[r²SCAN] RaS2O7 (space group P-1): theoretical band gap = 6.06 eV
[r²SCAN] La2Fe2Ge2N (space group C2/m): shear modulus = 44.2 GPa, Young's modulus = 113 GPa, Poisson ratio = 0.28, density = 6.86 g/cm³, hydrostatic bulk modulus = 81.0 GPa, universal anisotropy index = 2.0
[r²SCAN] V2CrCo3 (space group Cmmm): quadrupole coupling size (Cr) = 3.28 MHz, highest NQR line (Cr) = 1.67 MHz
[r2SCAN+rVV10] Tl5GaS4 (space group Pmmn): field gradient Vzz (Ga) = -2.63 ×10²¹ V/m², field gradient's asymmetry (Ga) = 0.40, quadrupole coupling size (Ga) = 10.9 MHz, highest NQR line (Ga) = 5.57 MHz
[r2SCAN shifted to the HSE06 gap] Ba2Sr5B4S13 (space group C2/c): refractive index at 589 nm (at 22° from c) = 2.20, refractive index at 589 nm (at 22° from a) = 2.20, refractive index at 589 nm (along b) = 2.26
[r²SCAN] Nb5W3 (space group P4/mmm): bulk modulus = 220 GPa
[r²SCAN] Mg2FeRh5B2 (space group P4/mbm): volume = 12.6 Å³/atom
[r²SCAN] Rb3Pt2O6 (space group R-3): states at the Fermi level per eV per atom of its element (Pt 5d) = 0.40, states at the Fermi level per eV per atom of its element (O 2p) = 0.21